Simulation summary

Compound  Space group  Case  Method  Remark  Result
Zr4CrZn3  No. 123  (1 1 0) surface plane, 9.3 Å film  HSE06 hybrid DFT  doubtful  electron work function 4.08 eV
Sr2RhCoSi2  No. 115  -  r2SCAN meta-GGA  -  lattice constant a 3.983 Å; c 9.077 Å